IrPdPt2Si4 in Pm, monoclinic, Ge_Si defect (site 4 of 4), 12.5% Ge by revTPSS => density of states within about 0.4 eV of the Fermi level 0.243 states/eV per atom
NaAg3ZrSeS3 in R3m by DFT (PBEsol) => mean electronic relative permittivity 5.586, long-wavelength refractive index (mean over directions) 2.363
Ti5Ru3CoCu3 in P4mm, neutral Ru vacancy (site 2 of 3), 48-atom cell, from the pure elements by MACE-MPA-0 (machine-learned potential) => formation energy 1.66 eV
AgTi12Zn3 in P4/mmm, tetragonal, v_Zn^{×} defect (site 2 of 2), 32-atom cell by r2SCAN meta-GGA => mean outward shift of the defect site's first shell of neighbours -0.013 Å, largest shift of a host atom 0.047 Å